Simulation summary

r²SCAN predicts that TiNbB3 [Cmcm, #63] has a mean ε2 over 800–2500 nm (interband only, no Drude term) of 36.